{"formula": "K2CmF6", "sg": "Immm", "xc": "r2SCAN", "electron mass (along a) [m_e]": 4.3, "electron mass (along b) [m_e]": 6.9}
{"formula": "Ca3Co4Ga4", "sg": "I-43m", "xc": "r2SCAN", "states at the Fermi level per eV per atom of its element (Ca 3d)": 0.13, "states at the Fermi level per eV per atom of its element (Co 3d)": 0.39, "states at the Fermi level per eV per atom of its element (Ga 4s)": 0.027, "states at the Fermi level per eV per atom of its element (Ga 4p)": 0.20}
{"formula": "Fe2PtCl8", "sg": "C2/m", "xc": "r2SCAN+U+rVV10 shifted to the HSE06 gap", "refractive index at long wavelengths": 1.94, "electronic permittivity": 3.77, "refractive index at 589 nm": 2.04, "birefringence at long wavelengths": 0.237, "birefringence at 589 nm": 0.316, "Abbe number": 10}
{"formula": "CsV(C2O4)2·6H2O", "sg": "C2/m", "xc": "r2SCAN+U+rVV10", "electrons per atom (filled shells, Cs 5p)": 6.0, "band centre from the valence band top (filled shells, Cs 5p) [eV]": -6.81, "electrons per atom (filled shells, V 3d)": 3.1, "band centre from the valence band top (filled shells, V 3d) [eV]": -1.91, "electrons per atom (filled shells, H 1s)": 0.4, "band centre from the valence band top (filled shells, H 1s) [eV]": -8.05}
{"formula": "La2MnSnSe5", "sg": "Cmc2_1", "xc": "r2SCAN+rVV10", "nearest neighbours (Mn–Se) [Å]": 2.47, "nearest neighbours (Sn–Se) [Å]": 2.73, "nearest neighbours (La–Se) [Å]": 3.07}
{"formula": "Ca8ZnGa2", "sg": "C2/m", "xc": "r2SCAN", "width of hyperbolic range [eV]": 0.00, "mean interband ε2 from 800 to 2500 nm": 35}
{"formula": "C11H11FO2", "sg": "P2_1", "xc": "r2SCAN+rVV10", "distance to the next valence band [eV]": 0.00}
{"formula": "C16H13BrN2O3", "sg": "Cc", "xc": "HSE06", "calculated band gap [eV]": 3.19}